{"compound": "a-InGaZnO₄ at a low density of 4.75 g/cm³", "system": "O atom (bonded to 1 In and 2 Ga; 2.64 Å from the defect) at an O vacancy holding one H (charge -1; as H on metal; the missing O was bonded to 2 In and 1 Ga; nearest metals Ga at 1.6 Å, In at 2.3 Å, Ga at 3.3 Å, In at 3.6 Å and In at 3.7 Å)", "method": "r²SCAN", "remark": "not checked against measurements; a learned potential made the glass; metals trap two of the electrons, and in HSE06 such forms are almost never as stable as charge +1; without the cell's charged background, about 0.2 eV higher per unit of positive charge; with the core hole its sign may differ", "O 1s BE shift (initial state only) vs. mean O BE of the defect-free film [eV]": -0.18, "initial-state contribution to the O 1s binding energy shift, referenced to the same atom with no defect present [eV]": -0.12}